We ran HSE06 on MoBr4 (space group C2/m) (+0.8% uniaxial strain along [001]) and found that its max. atomic spin moment ms is 0.962 μ_B.
When tetragonal ScMnAsO (space group P4/nmm) (two-up, two-down spin sequence) is calculated with HSE06, the max. atomic spin moment ms is 3.769 μ_B.
When BaTaCoO6 (space group P312) (on the lattice of BaTaRhO6) is calculated with HSE06, the max. atomic spin moment ms is 1.955 μ_B.
When tetragonal UNiGa₅ (space group P4/mmm) is calculated with r2SCAN (remark: not the ground state; doubtful), the max. atomic spin moment ms is 2.070 μ_B.